triclinic HgGaAlTeSe₃ (space group P1) was studied in hybrid DFT (HSE06) (remark: doubtful: it includes the strain energy of another functional's geometry), where its energy of mixing from HgGaAlTe4 and HgGaAlSe4 in the I-4 structure equals 7.413 meV/atom.